According to PBEsol, harmonic, ThO(CO3) (Amm2) has a minimum PBEsol ω_opt at Γ (< 0 if imaginary) of 143 1/cm, a PBEsol wavenumber of the highest mode at q = 0 with no LO-TO correction of 1444 1/cm, a lowest phonon frequency at cell-doubling q-points (PBEsol, negative if imaginary) of 47 1/cm, a PBEsol frequency of the most unstable phonon mode (negative, or 0 if no mode is unstable) of 0 1/cm, a maximum phonon frequency (PBEsol) of 1586 1/cm and an average phonon frequency (PBEsol) of 503 1/cm.
At the PBEsol, harmonic level, LaCu2In (Fm-3m) shows a minimum PBEsol ω_opt at Γ (< 0 if imaginary) of 85 1/cm, a PBEsol wavenumber of the highest mode at q = 0 with no LO-TO correction of 154 1/cm, a lowest phonon frequency at cell-doubling q-points (PBEsol, negative if imaginary) of 22 1/cm, a PBEsol frequency of the most unstable phonon mode (negative, or 0 if no mode is imaginary) of 0 1/cm, a maximum phonon frequency (PBEsol) of 159 1/cm and an average phonon frequency (PBEsol) of 100 1/cm.
According to PBEsol, harmonic, La3Al (Pm-3m) has a minimum PBEsol ω_opt at Γ (< 0 if imaginary) of 42 1/cm, a PBEsol wavenumber of the highest mode at q = 0 with no LO-TO correction of 158 1/cm, a lowest phonon frequency at cell-doubling q-points (PBEsol, negative if imaginary) of 36 1/cm, a PBEsol frequency of the most unstable phonon mode (negative, or 0 if no mode is unstable) of 0 1/cm, a maximum phonon frequency (PBEsol) of 191 1/cm and an average phonon frequency (PBEsol) of 92 1/cm.
At the PBEsol, harmonic level, hexagonal antiperovskite Ba3SbN (P6_3/mmc) shows a minimum PBEsol ω_opt at Γ (< 0 if imaginary) of 31 1/cm, a PBEsol wavenumber of the highest mode at q = 0 with no LO-TO correction of 442 1/cm, a lowest phonon frequency at cell-doubling q-points (PBEsol, negative if imaginary) of 9 1/cm, a PBEsol frequency of the most unstable phonon mode (negative, or 0 if no mode is unstable) of 0 1/cm, a maximum phonon frequency (PBEsol) of 442 1/cm and an average phonon frequency (PBEsol) of 122 1/cm.
According to PBEsol, harmonic, SrCo2Ge2 (I4/mmm) (element: Ge) has a minimum PBEsol ω_opt at Γ (< 0 if imaginary) of 144 1/cm, a PBEsol wavenumber of the highest mode at q = 0 with no LO-TO correction of 299 1/cm, a lowest phonon frequency at cell-doubling q-points (PBEsol, negative if imaginary) of 80 1/cm, a PBEsol frequency of the most unstable phonon mode (negative, or 0 if no mode is unstable) of 0 1/cm, a maximum phonon frequency (PBEsol) of 299 1/cm and an average phonon frequency (PBEsol) of 186 1/cm.
At the PBEsol, harmonic level, La3Ga (Pm-3m) (at: R) shows a minimum PBEsol ω_opt at Γ (< 0 if imaginary) of 22 1/cm, a PBEsol wavenumber of the highest mode at q = 0 with no LO-TO correction of 102 1/cm, a lowest phonon frequency at cell-doubling q-points (PBEsol, negative if imaginary) of 32 1/cm, a PBEsol frequency of the most unstable phonon mode (negative, or 0 if no mode is unstable) of 0 1/cm, a maximum phonon frequency (PBEsol) of 117 1/cm and an average phonon frequency (PBEsol) of 72 1/cm.
According to PBEsol, harmonic, Zn7Al (Fm-3m) has a minimum PBEsol ω_opt at Γ (< 0 if imaginary) of 82 1/cm, a PBEsol wavenumber of the highest mode at q = 0 with no LO-TO correction of 262 1/cm, a lowest phonon frequency at cell-doubling q-points (PBEsol, negative if imaginary) of 56 1/cm, a PBEsol frequency of the most unstable phonon mode (negative, or 0 if no mode is unstable) of 0 1/cm, a maximum phonon frequency (PBEsol) of 262 1/cm and an average phonon frequency (PBEsol) of 127 1/cm.
At the PBEsol, harmonic level, Ca2Au2Bi (Cmmm) shows a minimum PBEsol ω_opt at Γ (< 0 if imaginary) of 42 1/cm, a PBEsol wavenumber of the highest mode at q = 0 with no LO-TO correction of 178 1/cm, a lowest phonon frequency at cell-doubling q-points (PBEsol, negative if imaginary) of -16 1/cm, a PBEsol frequency of the most unstable phonon mode (negative, or 0 if no mode is unstable) of -16 1/cm and a maximum phonon frequency (PBEsol) of 218 1/cm.
At the PBEsol, harmonic level, RbPb2Cl5 (I4/mcm) shows a minimum PBEsol ω_opt at Γ (< 0 if imaginary) of 33 1/cm, a PBEsol wavenumber of the highest mode at q = 0 with no LO-TO correction of 216 1/cm, a lowest phonon frequency at cell-doubling q-points (PBEsol, negative if imaginary) of 19 1/cm, a PBEsol frequency of the most unstable phonon mode (negative, or 0 if no mode is unstable) of 0 1/cm, a maximum phonon frequency (PBEsol) of 224 1/cm and an average phonon frequency (PBEsol) of 105 1/cm.
At the PBEsol, harmonic level, Ni3MnO6 (R3) shows a minimum PBEsol ω_opt at Γ (< 0 if imaginary) of 188 1/cm, a PBEsol wavenumber of the highest mode at q = 0 with no LO-TO correction of 616 1/cm, a lowest phonon frequency at cell-doubling q-points (PBEsol, negative if imaginary) of 139 1/cm, a PBEsol frequency of the most unstable phonon mode (negative, or 0 if no mode is unstable) of 0 1/cm, a maximum phonon frequency (PBEsol) of 619 1/cm and an average phonon frequency (PBEsol) of 392 1/cm.
According to PBEsol, harmonic, Ta2Sn (Pnma) (element: Sn) has a minimum PBEsol ω_opt at Γ (< 0 if imaginary) of 72 1/cm, a PBEsol wavenumber of the highest mode at q = 0 with no LO-TO correction of 205 1/cm, a lowest phonon frequency at cell-doubling q-points (PBEsol, negative if imaginary) of 38 1/cm, a PBEsol frequency of the most unstable phonon mode (negative, or 0 if no mode is unstable) of 0 1/cm, a maximum phonon frequency (PBEsol) of 210 1/cm and an average phonon frequency (PBEsol) of 137 1/cm.
At the PBEsol, harmonic level, SmCo2N2 (I4/mmm) shows a minimum PBEsol ω_opt at Γ (< 0 if imaginary) of -118 1/cm, a PBEsol wavenumber of the highest mode at q = 0 with no LO-TO correction of 571 1/cm, a lowest phonon frequency at cell-doubling q-points (PBEsol, negative if imaginary) of -136 1/cm, a PBEsol frequency of the most unstable phonon mode (negative, or 0 if no mode is unstable) of -136 1/cm and a maximum phonon frequency (PBEsol) of 571 1/cm.